First-principles data

r2SCANh gives B1 Bi4 F1 Ge5 O17 (space group P1) a volume of 15 Å³/atom.
r2SCAN, from the elastic constants predicts that Pd1 Y1 (space group Pnma) has a longitudinal sound speed of a polycrystal of 4.16 km/s, a shear sound speed of a polycrystal of 1.94 km/s and a Debye temperature from the elastic constants of 230 K.
r²SCAN predicts that the (0001) surface of NaZr2N3 (space group P63/mmc) (remark: may be polar) has a surface energy of 1.9 J/m2.
r²SCAN predicts that the Au1 Ga2 Ti1 (212) surface (space group P4/mmm) has a surface energy of 1.4 J/m2.
r2SCAN+rVV10 gives Cu2 Hg1 S1 Sn1 Te3 (space group Cm) an energy of formation of -0.2 eV/atom.
r2SCAN+rVV10 predicts that Bi4 Rb5 Se8 Te2 Y1 (space group R-3m) has a volume of 33 Å³/atom.
r2SCAN+U gives Cu1 Ge1 O3 (space group P2₁/c) a largest atomic moment of 0.71 μB, a magnetisation of 0.00 T and a lead of parallel spins over the best other order of -1 meV per magnetic atom.
GGA-PBEsol predicts that B2 O7 Po2 (space group C2/m) has an energy of formation of -1.6 eV/atom.
r²SCAN predicts that In1 K1 Se5 Zn3 (space group P2₁2₁2₁) has a density of 4.90 g/cm³, an energy above competing phases of 80 meV/atom and a cohesive energy of 2.91 eV/atom.
GGA-PBEsol predicts that the Ga1 In1 Ti6 (210) surface (space group Pm-3) has a surface energy of 2.0 J/m2.
r²SCAN gives Al4 Ge2 Ni1 Sc2 (space group I4/mmm) a net moment of 0.0 μB/atom.
r2SCAN+rVV10 gives Hg1 K2 S4 Sn1 (space group I-42m) a density of 4.35 g/cm³, an energy above competing phases of -15 meV/atom and a cohesive energy of 3.20 eV/atom.
r²SCAN gives the Al23 S24 Te12 V1 (-111) surface (space group P1) (remark: may be polar) a surface energy of 0.6 J/m2.
r²SCAN gives CrB-type ZrAl (space group Cmcm) a net moment of 0.0 μB/atom.
HSE predicts that B1 Gd1 Mg1 O4 (space group Pnma) has a computed band gap of 7.0 eV.
r2SCAN+rVV10 predicts that Ba1 Cl1 Mg1 Sb1 (space group R-3m) has a computed band gap of 1.7 eV.
r²SCAN predicts that the (001) surface of Sc3Ni2Ga9 (space group Immm) (no spin) has a work function of 3.9 eV.
HSE predicts that Al1 Ba2 Se3 (space group R-3c) has a computed band gap of 2.4 eV.
r²SCAN predicts that the (010) surface of BaNi5Ga3 (space group Pmma) (no spin) has a work function of 1.4 eV.
r²SCAN gives Ir1 Y2 (space group Fm-3m) a volume of 26 Å³/atom.
r²SCAN predicts that Li3 Mn3 O8 (space group P4₃32) has a computed least direct gap of 0.20 eV.
G0W0@r2SCAN predicts that Al1 Ca1 Ge1 N3 (space group P2₁) has a computed band gap by G0W0 of 5.03 eV.
GGA-PBEsol gives KZr5Se6 (space group P-6m2) a bulk modulus of 94 GPa.
RPBE gives the Os1 Ru2 W1 (100) surface (space group Ama2) (slab: large) an adsorption energy of N by RPBE of -1.20 eV, an adsorption energy of O by RPBE of -0.80 eV and an adsorption energy of N less that of O by RPBE of -0.40 eV.
r²SCAN gives Bi2 Cr12 Cs1 Nb16 Si6 V9 (space group P-6m2) an energy of formation of -0.2 eV/atom.
r²SCAN predicts that Ba2 K1 Nb1 O6 (space group Pnma) has a hole self-trapping energy of 1.31 eV and a depth of the self-trapped hole's level of 2.54 eV.
r²SCAN gives Na2Si3O7 (space group Cmc21) a computed band gap of 5.4 eV.
r²SCAN predicts that inverse Heusler Mn₂CoSi has an energy of formation of -0.3 eV/atom.
PBEsol ΔSCF predicts that Al7 Ca2 Gd4 N1 O23 Si3 (space group C2) has a Stokes shift of Ce³⁺ of 0.29 eV.
r²SCAN predicts that Al3 Au4 Co1 Ru1 (space group Cmcm) has a density of 12.85 g/cm³, an energy above competing phases of 19 meV/atom, a cohesive energy of 4.32 eV/atom and a states at Fermi level of 0.28 per eV per atom.
the study of a defect (r2SCAN, along one configuration coordinate) predicts that the point defect P_S in Ga1 Rb1 S2 (space group C2/c) has a defect's Huang-Rhys factor of 18.3.
HSE gives AlSiCN (space group Pmn21) a computed least direct gap of 2.36 eV.